Simulation summary

Q: What does r2SCAN meta-GGA give for Y4As3 [R-3m, no. 166]?
A: The bulk modulus is 64 GPa.

Task: estimate the r²SCAN+U result for Mn2SrF6 [Pnma, no. 62].
Answer: bulk modulus 77 GPa